Calculated properties

Co3Pd4Ni3 (Cm), -0.8% uniaxial strain along [100]
functional: PET-OMat-S (machine-learned potential)
strain energy: 0.280 meV atom⁻¹
tension-positive uniaxial stress: -0.857 GPa

BaNi2As2 (C2/m), -1.6% biaxial strain in the (001) plane
functional: PET-OMat-S (machine-learned potential)
strain energy: 3.892 meV atom⁻¹
avg. in-plane stress (+ = tension): -1.808 GPa